First-principles data

formula & space group & functional & colour CIELAB (L*) & colour CIELAB (a*) & colour CIELAB (b*) & colour CIELAB (C*) \\
\hline
La3Mg2Pt3 & P63/mcm & r2SCAN meta-GGA & 75 & 6 & 10 & 11 \\
MnCo2ZnN & P4/mmm & r2SCAN meta-GGA & 72 & 4 & 5 & 6 \\
Sc$_4$TiTa$_3$N$_8$ & No. 166 & r2SCAN meta-GGA & 90 & -4 & 22 & 22 \\
Ti$_2$CBi & No. 166 & r2SCAN meta-GGA & 79 & 1 & 7 & 7 \\
Mg4Ni2In3 & C2/m & r2SCAN meta-GGA & 81 & 2 & -5 & 5 \\
LiEu$_2$Ge$_3$ & No. 58 & r2SCAN meta-GGA & 69 & 0.00 & 0.00 & 1 \\
Pr$_5$B$_2$C$_5$ & No. 130 & r2SCAN meta-GGA & 63 & 2 & 2 & 3 \\
Ba3Au2Al3 & Cmcm & r2SCAN meta-GGA & 71 & 3 & -5 & 6 \\
Nd$_3$Ni$_{13}$B$_2$ & No. 191 & r2SCAN meta-GGA & 83 & 0.00 & 5 & 5 \\
LaMnNiSi$_2$ & No. 119 & r2SCAN meta-GGA & 75 & -1 & 1 & 2 \\
BaAuIn2Ga & I4mm & r2SCAN meta-GGA & 80 & 3 & 2 & 3 \\
BaAgIn2Ge & I4mm & r2SCAN meta-GGA & 82 & 1 & 1 & 2 \\